## gaseous GeCl2(OMe), name: dichloro(methoxo)germanium
binary-encounter-Bethe (BEB) theory on G0W0 levels//ωB97X-D3(BJ) results
remark: this method missed its lab check
peak total electron-impact ionisation cross-section: 14.6 Å²

## monoclinic Ga2O3, Be–F complex (Be_Ga–F_O), charge +1, spin 1/2, on the Ga site with 4 O at a mean 1.84 Å and the O site with 3 Ga at a mean 1.91 Å, about C1 symmetry, nucleus: Ga with 6 O at 1.91 to 2.13 Å, 2.13 Å from the atom with the most spin
DD-PBE0 on HSE06 geometries results
⁶⁹Ga quadrupole coupling constant: 17.5 MHz
Voronoi spin population of the atom: -0.006 electrons

## InClI2 + HI → InI3 + HCl (gas-phase protonolysis)
r2SCAN-D4//ωB97X-D3(BJ) results
298 K reaction enthalpy: -27.3 kJ/mol

## Ta(CH3)2Cl2I + HI → Ta(CH3)Cl2I2 + CH4 (gas-phase protonolysis)
CCSD(T)//ωB97X-D3(BJ) results
remark: the same calculation in ωB97M-V missed its lab check on activation energies; its basis overbinds saddles with such heavy atoms, so the barrier is probably too low
enthalpy of the singlet transition state relative to the separated reactants at 298 K: 28.9 kJ/mol

## wurtzite InN, Mo at the In position, defect charge +3, conc. 1E20 cm-3, w/o free-carrier scattering, directional avg.
r2SCAN + T-matrix and Boltzmann transport results
remark: this method missed its lab check on dopants that give free carriers; the change in the bonds probably reaches beyond the atoms calculated
phonon thermal conductivity at 300 K with the defect's mass mismatch but unchanged force constants: 109 W m⁻¹ K⁻¹

## interstitial O near the interface of Al2O3 on Si(001), 1.9 Å into the Si from interface 2, the lower (001) face of Si against Al2O3, bonded to 2 Si at charge 0, bonded to 2 Si at charge -2
HSE06 results
remark: one site in one model; its rebonding leaves an atom further out short of a bond; its depth differs with its charge
net spin magnetic moment in charge state -2: 0.00 Bohr magnetons
shortest interatomic distance from the O atom to a bonded neighbour, Si, charge state -2: 1.613 Å
q_IAO(O), charge state -2: -0.94 e

## a-InGaZnO (In:Ga:Zn = 1:3:6), O atom (bonded to 1 In and 3 Zn at 1.94 to 2.29 Å), sample 7, generated by quenching, no defect introduced
LAK on r2SCAN geometries results
remark: such values missed their lab check; a learned potential made the glass
¹⁷O quadrupole coupling constant (C_Q): 2.79 MHz

## hydroxylated anatase TiO2(001) slab with 4.7 terminally bound OH per nm² of surface, C atom (in C4H10AlO; bonded to 3 H and Al) of the adsorbed product of the step O-H* + AlMe2(OiPr) → O-AlMe(OiPr)* + CH4, adsorbate coverage of 0.78 per nm²
PBEsol ΔSCF on r2SCAN+rVV10 geometries results
remark: its lab check passed, but had no case like this; the real surface's full reconstruction is left out; the product may have lower forms
EB(C 1s) (adsorbate-free surface E_vac = 0, calibrated to one experimental line): 288.71 eV